Calculated properties

transition-state theory with Eckart tunneling on r2SCAN-D4//ωB97X-D3(BJ) predicts that the gas-phase ligand exchange Mo(CH2CHCH2)Cp(CO)2 + Zn(C2H5)2 → Mo(C2H5)Cp(CO)2 + Zn(CH2CHCH2)(C2H5) (remark: not checked against measurements) has a log₁₀[k∞(100 °C)/(cm³ molec⁻¹ s⁻¹)] of -32.3, a log₁₀[k∞(200 °C)/(cm³ molec⁻¹ s⁻¹)] of -29.0, a log₁₀[k∞(300 °C)/(cm³ molec⁻¹ s⁻¹)] of -26.8 and a log₁₀[k∞(400 °C)/(cm³ molec⁻¹ s⁻¹)] of -25.2.

transition-state theory with Eckart tunneling on PBE0-D3(BJ)//ωB97X-D3(BJ) predicts that the gas-phase abstraction Ni(tmeda)Cl2 + OH → Ni(CH3N(CH3)CH2CHN(CH3)CH3)Cl2 + H2O (tmeda: tetramethylethylenediamine) (remark: not checked against measurements; spin-contaminated) has a log₁₀[k∞(100 °C)/(cm³ molec⁻¹ s⁻¹)] of -16.3, a log₁₀[k∞(200 °C)/(cm³ molec⁻¹ s⁻¹)] of -15.8, a log₁₀[k∞(300 °C)/(cm³ molec⁻¹ s⁻¹)] of -15.4 and a log₁₀[k∞(400 °C)/(cm³ molec⁻¹ s⁻¹)] of -15.1.

transition-state theory with Eckart tunneling on ωB97M-V//ωB97X-D3(BJ) predicts that the gas-phase abstraction SiCl4 + SiH3 → SiCl3 + SiH3Cl has a log₁₀[k∞(100 °C)/(cm³ molec⁻¹ s⁻¹)] of -22.1, a log₁₀[k∞(200 °C)/(cm³ molec⁻¹ s⁻¹)] of -20.0, a log₁₀[k∞(300 °C)/(cm³ molec⁻¹ s⁻¹)] of -18.6 and a log₁₀[k∞(400 °C)/(cm³ molec⁻¹ s⁻¹)] of -17.6.

transition-state theory with Eckart tunneling on PW6B95-D3(BJ)//ωB97X-D3(BJ) gives the gas-phase ligand-exchange reaction SiHCl3 + SiH2Cl2 → SiCl4 + SiH3Cl (remark: not checked against measurements) a log₁₀[k∞(100 °C)/(cm³ molec⁻¹ s⁻¹)] of -39.6, a log₁₀[k∞(200 °C)/(cm³ molec⁻¹ s⁻¹)] of -34.4, a log₁₀[k∞(300 °C)/(cm³ molec⁻¹ s⁻¹)] of -30.9 and a log₁₀[k∞(400 °C)/(cm³ molec⁻¹ s⁻¹)] of -28.5.